[PBE] copper osmium oxide (CuOsO3) (R-3c): calculated band gap = 0.0 eV
[vdW-DF2] PdNi intermetallic (R-3m), (10-10)-oriented surface, 4.6 Å thin film: D(E) averaged from about 0.2 eV below to about 0.2 eV above EF = 1.530 states/eV per atom, DOS spin polarization near EF = -76.09 %, maximum atom-resolved spin moment = 0.911 μB